Task: estimate the PBE result for YGaO3 (space group C2/m).
Answer: formation enthalpy -2.60 eV/atom

Q: What does PBE give for trigonal La3AlO6 (space group P3m1)?
A: The formation enthalpy is -3.03 eV/atom.

Q: What does PBE+D3(BJ) give for trigonal GeSSe (space group P3m1)?
A: The formation enthalpy is -0.25 eV/atom.

Q: What does rSCAN give for rhombohedral AuAg3In (space group R3m) (remark: doubtful: it includes the strain energy of another functional's geometry)?
A: The formation enthalpy is 0.02 eV/atom.

Q: What does rev-vdW-DF2 give for Ge2BiScO5 (space group P3m1)?
A: The formation enthalpy is -1.69 eV/atom.

Task: estimate the MACE-MPA-0 (machine-learned potential) result for tetragonal Fe3PtPd (space group P4mm).
Answer: formation enthalpy -0.09 eV/atom

Task: estimate the PET-OMat-S (machine-learned potential) result for rhombohedral AgIn (space group R-3m).
Answer: formation enthalpy 0.00 eV/atom

Q: What does MACE-MPA-0 (machine-learned potential) give for monoclinic LiCu3Al4O8 (space group C2)?
A: The formation enthalpy is -2.23 eV/atom.